With DFT-r2SCAN, we obtain for slip by 1/3[-1100] on (0001) in SiC (space group P63mc) (4H polytype, in the glide set, under 2% tensile biaxial strain in the plane) (remark: not checked against measurements) an unstable stacking fault energy γ_usf with relaxation only normal to the slip plane of 2782 mJ/m², a normalised shear displacement at the peak of the γ-line, out-of-plane relaxation only of 0.5, a maximum restoring stress, relaxation along the plane normal only of 48.88 GPa and a generalised stacking fault energy at complete slip, with relaxation restricted to the normal direction of 16.5 mJ/m².

Calculations on [100](010) slip in HfSi2 (hafnium disilicide) (space group Cmcm) (interplanar spacing at the slip plane 1.55 Å, lattice parameters c < a < b) with RPBE on r2SCAN geometries (remark: not checked against measurements) yield an unstable stacking fault energy γ_usf with relaxation only normal to the slip plane of 1683 mJ/m².

Calculations on slip by 1/2[1-11] on (110) in Nb (space group Im-3m) (under 3% tensile strain along the plane's normal, counting the work against that constant stress) with LDA on r2SCAN geometries (remark: not checked against measurements) yield an unstable stacking fault energy γ_usf with relaxation only normal to the slip plane of 635 mJ/m².

With HSE06 on r2SCAN geometries, we obtain for shear displacement of 1/2[110] across the (001) slip plane in PbS (lead sulfide) (space group Fm-3m) (glide plane in the 2.99 Å interlayer gap) (remark: not checked against measurements) an unstable stacking fault energy γ_usf with relaxation only normal to the slip plane of 264 mJ/m².